Q: What does r2SCAN with HSE06 band edges give for the interface between crystalline Ir3Rh and HfO2, interfacial oxygen 4.5 nm⁻² (remark: a learned potential made the glass; doubtful)?
A: The φBp is 2.315 eV.

Task: estimate the r2SCAN+rVV10 with HSE06 band edges result for the orthorhombic LaYO3 (110)/monoclinic As2Te3 (100) heterojunction.
Answer: valence-band offset (film minus the substrate) -1.67 eV and conduction-band offset (film minus the substrate) 4.02 eV

Q: What does r2SCAN+rVV10 give for the tetragonal Hf2Si (101)/hexagonal SrCuAs (10-10) interface?
A: The shortest film–substrate distance is 2.35 Å and the interface dipole barrier is -0.08 eV.

Task: estimate the r2SCAN+rVV10 with HSE06 band edges result for Ir (001) deposited on scheelite-type BaWO4 (101).
Answer: φBn 2.88 eV

Task: estimate the r2SCAN with HSE06 band edges result for the interface between C49-TiSi2 and ZnSe (001) (remark: this method failed a lab check: a barrier's change between two contacts on one III–V crystal; this method failed a lab check: a barrier's change between two nitrides or other such compounds on Si or Ge).
Answer: φBn 0.87 eV and φBp 1.42 eV

Q: What does r2SCAN+rVV10 give for the orthorhombic Cu2GeTe3 (101)/trigonal HfSe2 (0001) interface (remark: this method failed a lab check: work of separation)?
A: The work of separation W_sep is 0.35 J m-2.

Q: What does HSE06 + spin-orbit coupling give for the junction between CdSe0.6875S0.3125 and MgTe0.3125Se0.6875, strained to GaSb (110)?
A: The conduction-band offset (second layer minus the first layer) is 1.273 eV, the valence-band offset (first layer minus the second layer) is 0.078 eV, the theoretical energy gap of the first layer is 1.473 eV and the theoretical energy gap of the second layer is 2.824 eV.

Task: estimate the DFT-r2SCAN result for the interface between Ho and InP (001).
Answer: specific interface energy γi -3.95 J m-2

Task: estimate the r2SCAN with HSE06 band edges result for the interface between RhSn2 and diamond (110) (remark: this method failed its lab check).
Answer: φBn 4.07 eV and φBp 1.23 eV

Task: estimate the r2SCAN+rVV10 with dielectric-dependent hybrid r2SCAN band edges result for the cubic Si (110)/cubic CuBr (110) heterojunction (remark: this method missed its lab check).
Answer: valence-band offset (film minus the substrate) 0.43 eV and conduction-band offset (film minus the substrate) -1.13 eV

Task: estimate the r2SCAN+rVV10 result for Ag (111) deposited on TaN-terminated TaN (10−11) (tungsten carbide type).
Answer: work of separation W_sep 1.96 J m-2, effective work of adhesion min(W_sep, 2γ_metal) 1.96 J m-2, equilibrium contact angle 54 degrees and equilibrium interface separation deq 2.46 Å

Q: What does r2SCAN+rVV10 with HSE06 band edges give for Cu (001) deposited on rhombohedral trifluoride-type AlF3 (10−10)?
A: The φBn is 2.40 eV.